- trigonal Mo2S2SeTe (space group No. 156), I at the Te position, 1/4 substitution: PBE+D3(BJ) energy of substitution 0.75 eV
- trigonal Al6AsP5 (space group No. 157): PBE static relative permittivity 10.7